H-covered Si(111), band of the Ge-H stretch of GeH bonded to three Si (2 modes per cell) at the reacting site before the step H* + H* → H2(g) (at two neighbouring top atoms (Ge-H and Ge-H)), 1.2 nm² cell | r2SCAN+rVV10 | lowest harmonic frequency in the band 2055 cm-1 | harmonic frequency ω of the band's highest-frequency mode 2059 cm-1
hydroxylated alpha-Al₂O₃ (0001) carrying 15.3 × 10¹⁴ bridging OH/cm², band of the scissor of CH2 bonded to two C (mixed with the bend of CH bonded to two C and Ru; 2 modes per cell) at the reacting site after the step Ru(chd)(CO)3 → Ru(chd)(CO)2* + CO (chd = 1,3-cyclohexadiene), lateral cell size 1.4 nm² | DFT-PBEsol (remark: not checked against measurements; the product may have lower forms) | IIR per cell (E ⊥ surface) 1.5 km/mol
amorphous oxide with a metal composition of In:Ga:Zn = 2:1:3, Zn atom (bonded to 4 O; 3.73 Å from the defect) at an O vacancy (charge +2; the missing O was bonded to 2 In and 2 Zn; nearest metals Zn at 2.1 Å, In at 2.3 Å, In at 2.3 Å, Zn at 2.4 Å and Zn at 3.5 Å) | DFT (r2SCAN) (remark: such values missed their lab check; a learned potential made the glass) | ⁶⁷Zn quadrupole coupling C_Q (eQV_zz/h) -18.1 MHz | asymmetry ηQ of the quadrupole coupling tensor 0.83
reaction Ti(N(CH3)2)3Cp(g) + SiH4(g) → TiSi(s) + 3 CH3NCH2(g) + 5/2 C2H4(g) + H2(g) | CCSD(T) with measured sublimation enthalpies and rev-vdW-DF2's formation energy of the solid | enthalpy of reaction at 298 K 3.65 eV
HfO₂ on Si(001) with an interfacial SiO₂ layer, Si atom (bonded to 4 O at 1.59 to 1.64 Å; 2.9 Å from the defect's centre; 1.2 Å into the amorphous SiO2 from the SiO2/HfO2 interface nearest the channel's upper face) at an O vacancy (charge +2; 0.9 Å into the amorphous SiO2 from the SiO2/HfO2 interface nearest the channel's upper face) in a stack | hybrid DFT (HSE06) (remark: one small model of the interface; includes a wider rearrangement of the stack; atoms move off their sites; a lower structure may be missing) | IAO atomic charge of silicon in the electronic ground state 1.80 e
a-Si₃N₄ surface model with 4.3 NH₂ sites and 4.3 NH sites per nm², etch step (*N)Si(OH)3 + H2O(g) + H2O(g) → *NH + H2O(g) + Si(OH)4(g) (H2O breaking the last Si-N back bond, with a second H2O as the proton's relay; once the site has reacted with 2 H2O), reaction site: Si, initial bonds to O: 1.63, 1.64 and 1.64 Å, to N: 1.71 Å, bond broken: 1.71 Å, cell area: 1.16 nm² | r2SCAN+rVV10 (remark: one patch of a glass that a learned potential made; one site of one small amorphous model; the surface is metastable, as it has a lower form) | transition-state imaginary frequency ν‡ (lower limit) 272 cm-1
fluorinated wurtzite ZnO(0001), with 5.6 bridging F per nm², reacted acetic acid (split into C2H3O2 (on Zn) and H (on F)), coverage 0.92 per nm² | r2SCAN on r2SCAN+rVV10 geometries (remark: the slab has an unscreened polarization field; other products may be lower) | ΔE_vac (adsorbate-covered minus adsorbate-free surface) -0.21 eV
wurtzite AlN (P6₃mc), Zn–vacancy complex (Zn_Al–V_Al), net spin moment: 2 μB for charge -2, 1 μB for charge -3, metastable defect configuration for charge -3 | DD-r2SCAN (remark: the pair isn't bound at some charges; from an extrapolated curve; such barriers missed their lab check, and real ones can be far lower) | classical electron-capture energy barrier from the crossing of the configuration-coordinate curves, initial charge -2 1.68 eV
cleavage of SiH₂Cl₂* into SiHCl₂* + H* on a CoSi₂(111) slab terminated by Si and pre-covered by 1.8 PF₃ per nm², simulation cell of 1.12 nm² in the surface plane | optB88-vdW//rev-vdW-DF2 (remark: the same calculation in rev-vdW-DF2 missed its lab check on clean surfaces' barriers; the clean surface's value is doubtful) | transition-state energy relative to that on the clean surface, both referenced to the gas phase 0.16 eV
outward hopping of atomic S at the Pd(111) facet, sulfur at 1.7 atoms/nm², resurfacing from the most favorable site at most 2.15 Å deep to the most favorable surface site | RPBE + harmonic transition-state theory on rescaled rev-vdW-DF2 geometries and vibrations (remark: not checked against measurements; a host atom moved far off its site) | log₁₀ k (T = 200 °C, k in s⁻¹) 9.4 | log₁₀ k (T = 300 °C, k in s⁻¹) 10.0 | log₁₀ k (T = 400 °C, k in s⁻¹) 10.4
Si-Si bond-breaking attack of NH₂O⁻(aq) on the SiH(SiH₃)(OH)-SiH₃ cluster model of silicon, associative pathway, 3 additional explicit waters, etchant concentration 1 mol/L | PBE0-D3(BJ)/SMD//B3LYP-D4 (remark: this method missed its lab check) | free energy of activation ΔG_act (25 °C, max. rise from reactants or any prior minimum) 42.0 kJ mol⁻¹ | log10(k_Eyring/s⁻¹) per bond at 25 °C with 1 mol/L etchant 5.4
amorphous oxide with a metal composition of In:Ga:Zn = 1:4:1, Ga atom (bonded to 4 O; 2.83 Å from the defect) at an O vacancy (charge +2; the missing O was bonded to 1 In, 1 Ga and 1 Zn; nearest metals Ga at 2.4 Å, Zn at 2.6 Å, In at 2.6 Å, Ga at 2.8 Å and Ga at 2.9 Å) | DFT (r2SCAN) (remark: such values missed their lab check; a learned potential made the glass) | nuclear quadrupole coupling constant C_Q of ⁷¹Ga -11.1 MHz | asymmetry ηQ of the quadrupole coupling tensor 0.60